Within HSE03, HfNbZn2 (space group P4/mmm, tetragonal) is found to have a density of states N(E) averaged over approximately E_F ± 0.4 eV of 0.468 states/eV per atom.
Within HISS, Au12Ge (space group Im-3, cubic) is found to have a density of states N(E) averaged over approximately E_F ± 0.4 eV of 0.264 states/eV per atom.
Within DFT-HSE06, a Ni substitutional on Co (Ni_Co) in YCo2SiP (space group I4mm, tetragonal) (1 out of 10) is found to have a density of states N(E) averaged over approximately E_F ± 0.4 eV of 0.285 states/eV per atom, a spin polarisation in the vicinity of the Fermi level of 0.85 %, a net spin magnetisation per cell of 8.279 Bohr magnetons and a largest atomic spin magnetic moment of 1.133 Bohr magnetons.
Within DFT-r2SCAN, a neutral Ta-on-Ni antisite defect (Ta_Ni) in TaRhNi4 (space group F-43m, cubic) (cell size N_atoms = 24) is found to have a density of states N(E) averaged over approximately E_F ± 0.4 eV of 0.852 states/eV per atom.
Within DFT-HSE06, a neutral Ti-on-Pt antisite (site 1 of 4) in TiPt9Pd2 (space group P4/mmm) (24-atom cell) is found to have a density of states N(E) averaged over approximately E_F ± 0.4 eV of 0.803 states/eV per atom.
Within DFT-HSE06, Fe2Pd8Sb (space group C2/m, monoclinic) is found to have a density of states N(E) averaged over approximately E_F ± 0.4 eV of 0.390 states/eV per atom, a spin polarisation in the vicinity of the Fermi level of -36.89 % and a largest atomic spin magnetic moment of 3.759 Bohr magnetons.
Within DFT-HSE06, a S substitutional on N (S_N) (next to 6 Ta) in Ta3MoN2 (space group P3m1, trigonal) (1 out of 8) is found to have a density of states N(E) averaged over approximately E_F ± 0.4 eV of 0.448 states/eV per atom.
Within DFT-r2SCAN, a Zn substitutional on Al (Zn_Al) (site 2 of 4) in TiCo2Ni3Al4 (space group P4mm, tetragonal) (dopant: Zn, 12.5%) is found to have a density of states N(E) averaged over approximately E_F ± 0.4 eV of 0.531 states/eV per atom, a spin polarisation in the vicinity of the Fermi level of 12.99 %, a net spin magnetisation per cell of 1.852 Bohr magnetons and a largest atomic spin magnetic moment of 0.519 Bohr magnetons.
Within DFT (LDA), Sc4PAsBi2 (space group Imma) is found to have a density of states N(E) averaged over approximately E_F ± 0.4 eV of 0.264 states/eV per atom.
A neutral Mn-on-Rh antisite defect (Mn_Rh) in MnRh2TeO8 (space group P2/m, monoclinic) (cell size N_atoms = 24) was studied in DFT-r2SCAN, where its density of states N(E) averaged over approximately E_F ± 0.4 eV equals 0.276 states/eV per atom, its spin polarisation in the vicinity of the Fermi level equals 56.59 %, its net spin magnetisation per cell equals 10 Bohr magnetons and its largest atomic spin magnetic moment equals 3.083 Bohr magnetons.
Nb substituting for Ti (site 1 of 3) in Ti10Ga6N (space group P-31m) (1 in 20) was studied in DFT-r2SCAN, where its density of states N(E) averaged over approximately E_F ± 0.4 eV equals 0.808 states/eV per atom.
Within N12, Co substituting for Pt in PdPtGe (space group I-4m2) (12.5% Co) is found to have a density of states N(E) averaged over approximately E_F ± 0.4 eV of 0.415 states/eV per atom.
Within DFT-r2SCAN, a neutral Zn interstitial in LaZnSi (space group P63/mmc) (24-atom cell) is found to have a density of states N(E) averaged over approximately E_F ± 0.4 eV of 0.407 states/eV per atom.
Within r²SCAN+rVV10, Fe4CoGe2 (space group R-3m, rhombohedral) is found to have a density of states N(E) averaged over approximately E_F ± 0.4 eV of 0.567 states/eV per atom, a spin polarisation in the vicinity of the Fermi level of -35.32 % and a largest atomic spin magnetic moment of 2.759 Bohr magnetons.
Within DFT-HSE06, a neutral Cu-on-Zn antisite defect (Cu_Zn) (next to 7 Cu, 1 Pt and 4 Zn) in PtCu5Zn6 (space group Immm, orthorhombic) (cell size N_atoms = 36) is found to have a density of states N(E) averaged over approximately E_F ± 0.4 eV of 0.223 states/eV per atom.
Within r²SCAN+rVV10, Ni2AgCuIn8 (space group P422, tetragonal) is found to have a density of states N(E) averaged over approximately E_F ± 0.4 eV of 0.421 states/eV per atom.
A neutral Pt vacancy in NbPtCu (space group P-6m2) (36-atom cell) was studied in optPBE-vdW, where its density of states N(E) averaged over approximately E_F ± 0.4 eV equals 0.565 states/eV per atom.
A neutral Pd-on-Fe antisite (site 4 of 4) in Fe15Pd (space group Pm-3m) (32-atom cell) was studied in DFT-r2SCAN, where its density of states N(E) averaged over approximately E_F ± 0.4 eV equals 0.603 states/eV per atom, its spin polarisation in the vicinity of the Fermi level equals -57.94 %, its net spin magnetisation per cell equals 79.31 Bohr magnetons and its largest atomic spin magnetic moment equals 2.870 Bohr magnetons.
Within GAM, an Ag substitutional on Cu (Ag_Cu) in Mo6IrCu (space group Pm-3, cubic) (1 out of 4) is found to have a density of states N(E) averaged over approximately E_F ± 0.4 eV of 1.032 states/eV per atom.
Within OFR2, RhPtGa4 (space group P4/mmm, tetragonal) is found to have a density of states N(E) averaged over approximately E_F ± 0.4 eV of 0.442 states/eV per atom.
An I substitutional on Te (I_Te) (site 3 of 4) in TiMo3Te8 (space group Pmm2, orthorhombic) (1 out of 16) was studied in r²SCAN+rVV10, where its density of states N(E) averaged over approximately E_F ± 0.4 eV equals 0.346 states/eV per atom.
A Ba substitutional on La (Ba_La) (next to 12 Ge) in La2IrGe3 (space group P6/mmm, hexagonal) (1 out of 8) was studied in DFT-PBEsol, where its density of states N(E) averaged over approximately E_F ± 0.4 eV equals 0.473 states/eV per atom.
ZrPt3Se5Te3 (space group P3m1, trigonal) was studied in HISS, where its density of states N(E) averaged over approximately E_F ± 0.4 eV equals 0.237 states/eV per atom.
Within DFT-PBEsol, a neutral Sn vacancy defect (Vac_Sn) in Hf3SnN2 (space group P63/mmc, hexagonal) (cell size N_atoms = 36) is found to have a density of states N(E) averaged over approximately E_F ± 0.4 eV of 0.391 states/eV per atom.
BaAg2InSe4 (space group I-42m, tetragonal) was studied in mBEEF (remark: doubtful: the average over energy may be far from the value at the Fermi level itself, and can even change the other way), where its density of states N(E) averaged over approximately E_F ± 0.4 eV equals 0.260 states/eV per atom.
An Ag substitutional on Ta (Ag_Ta) (3-fold site) in epsilon-tantalum(III) nitride (space group P-62m, hexagonal) (dopant: Ag, 16.7%) was studied in DFT-r2SCAN, where its density of states N(E) averaged over approximately E_F ± 0.4 eV equals 0.315 states/eV per atom.
Ti substituting for Zr (8-fold site) in ZrNiCuAl (space group P-6m2) (1 in 8) was studied in r²SCAN+SOC, where its density of states N(E) averaged over approximately E_F ± 0.4 eV equals 0.530 states/eV per atom.
Sr3Sn5 (space group Cmcm) was studied in DFT-PBEsol, where its density of states N(E) averaged over approximately E_F ± 0.4 eV equals 0.400 states/eV per atom, its G_VRH equals 21.83 GPa, its isotropic Young's modulus in the Voigt–Reuss–Hill (VRH) scheme equals 54.60 GPa, its Poisson's ratio ν_H in the Hill approximation equals 0.251, its speed of sound (longitudinal, polycrystalline) equals 3.344 km s⁻¹ and its transverse wave speed c_T in a polycrystalline solid equals 1.929 km s⁻¹.
A Mg substitutional on Sc (Mg_Sc) in NiAs-type scandium monotelluride (dopant: Mg, 25%) was studied in DFT (LDA), where its density of states N(E) averaged over approximately E_F ± 0.4 eV equals 0.659 states/eV per atom.
Pd8SnPb3 (space group Pm, monoclinic) was studied in WC, where its density of states N(E) averaged over approximately E_F ± 0.4 eV equals 0.406 states/eV per atom.
Within vdW-DF3-opt2, SrScAs (space group I4/mmm, tetragonal) is found to have a density of states N(E) averaged over approximately E_F ± 0.4 eV of 1.094 states/eV per atom.
Within DFT-PBEsol, CaPt3PdB (space group P6/mmm, hexagonal) is found to have a density of states N(E) averaged over approximately E_F ± 0.4 eV of 0.440 states/eV per atom.